| formula | system | method | remark | result |
|---|---|---|---|---|
| slab model of the orthorhombic Pca21 HfO2 (010) surface (free-standing, 4 cation layers) | polar axis ∥ c, adsorbate-free | r2SCAN+rVV10 | not checked against measurements; it may have no barrier to the lower form; only metastable | average nearest-neighbour bond length in cation plane 1 counted inwards from the surface (mean of upper and lower faces) 2.075 Å; average nearest-neighbour bond length in cation plane 2 counted inwards from the surface (mean of upper and lower faces) 2.131 Å |
| pair of neutral C and N atoms in vacuum | lowest electronic state identified | scalar-relativistic r2SCAN | - | highest occupied one-electron energy level at an internuclear separation of 0.6 Å -6.61 eV; highest occupied one-electron energy level at an internuclear separation of 0.7 Å -7.66 eV; highest occupied one-electron energy level at an internuclear separation of 0.8 Å -8.56 eV; highest occupied one-electron energy level at an internuclear separation of 0.9 Å -9.31 eV; highest occupied one-electron energy level at an internuclear separation of 1 Å -9.82 eV |
| bare (010) surface of NiSi (space group Pnma, b < a and b < c) | surface Ni atom (bonded to 4 Si, and to Mo of the adsorbate; 0.1 Å below the adsorbate-free surface's top heavy atom) beside reacted MoF6 (split into F4Mo (on Ni and Si) and 2 × F (on Si)), surface coverage 0.89 nm⁻² | r2SCAN ΔSCF on r2SCAN+rVV10 geometries | its lab check passed, but had no case like this; the thin slab distorts; the surface is metastable, as it has a lower form; other products may be lower | binding energy offset of the nickel 2p3/2 photoemission peak from the substrate's own peak -0.85 eV; Ni 2p3/2 BE shift from the substrate line (initial-state part only) -0.79 eV; final-state (screening) contribution to the Ni 2p3/2 binding energy shift from the substrate line -0.06 eV |
| thermal ALD of CoSi2 on Si-terminated CoSi2(111) from Co(iPr-dad)2, then SiH4, then H2 | doses: 10 Pa for 2 s then 100 Pa for 10 s then 100 Pa for 10 s, with 5 s purges, iPr-dad: 1,4-diisopropyl-1,4-diazabutadiene | a mean-field microkinetic model on r2SCAN+rVV10//rev-vdW-DF2 (worse than guessing on published processes) | this model missed its lab check; growth from the precursor alone may be false; the model has no sink for the precursor's carbon, so any that stays limits growth; no growth of CoSi2, with solid SiC favoured; that may be false, as this functional puts deposition too far uphill | net growth per cycle (GPC) of Co at 100 °C 0.00 atoms/nm²; net growth per cycle (GPC) of Si at 100 °C 0.00 atoms/nm² |